DFT results

one H2S molecule on free-standing monolayer 1H-MoS2 with a hole of one ring (three Mo and three S columns); rev-vdW-DF2 on r2SCAN+rVV10 geometries (remark: r2SCAN+rVV10 missed its lab check on the few such cases measured; the empty sheet may be in a higher spin state; one such state, which may not be the lowest); reaction energy for dissociative chemisorption from the gas phase -2.07 eV